DFT results

* baddeleyite-type HfO2, Cu-Ba pair (Cu_i–Ba_Hf), charge +1, spin 1, about C1 symmetry, nucleus: Ba with 8 O at 2.38 to 3.25 Å, part of the defect, 3.16 Å from the atom with the most spin: HSE06 hybrid DFT ¹³⁷Ba quadrupole coupling constant C_Q -125 MHz, asymmetry parameter η 0.65, spin density integrated over the atom's Voronoi cell 0.023 electrons, spin-up minus spin-down s occupation in the atom's PAW sphere 0.002 electrons, PAW-sphere p spin population of the atom 0.016 electrons, integrated d spin density inside the atomic PAW sphere 0.008 electrons